Simulation summary

polar orthorhombic (Pca21) Hf0.5Zr0.5O2, uniform switching with polar-spacer interchange, (011) film, ε_biax = +1%, one quasirandom Hf16Zr16O64 cell
functional: HSE06 on r2SCAN+rVV10 geometries
theoretical band gap (at the transition state): 6.04 eV

hydroxyl-covered anatase TiO2(001) with a terminal OH density of 4.7 × 10¹⁴ cm⁻², F atom (bonded to 2 Ti of the surface) of reacted HF (split into F (on Ti) and H (on O)), 0.78 nm⁻² coverage
functional: HSE06 ΔSCF on r2SCAN+rVV10 geometries
remark: not checked against measurements; the real surface's full reconstruction is left out; other products may be lower
core-level F 1s binding-energy shift (relative to F bonded to H in gaseous HF): -5.08 eV

all-amorphous HfO2-on-InGaZnO4 stack, O atom (bonded to 1 Ga at 1.84 Å and 2 In at 2.11 to 2.26 Å; 1.5 Å from the defect's centre; 5.0 Å into the amorphous InGaZnO4 from the interface) at interstitial H (charge +1; 4.0 Å into the amorphous InGaZnO4 from the interface) in a stack
functional: HSE06 ΔSCF
remark: atoms' shifts narrowly missed their lab check; one small model of the interface
core-level O 1s binding-energy shift (relative to the mean line inside the amorphous InGaZnO4 without the defect): 0.24 eV

bare (10-10) surface of AlN, ordered monolayer of the thiol C6H5F9S (R-SH → RS* + H*, R = 1H,1H,2H,2H-perfluorohexyl, H* on a surface anion), areal density 2.59 nm⁻², 2-molecule supercell
functional: BEEF-vdW on rev-vdW-DF2 geometries
remark: this kind of calculation missed its lab check; such changes were mostly too negative
change in work function on coating (the step in the vacuum level, with no band bending): 0.21 eV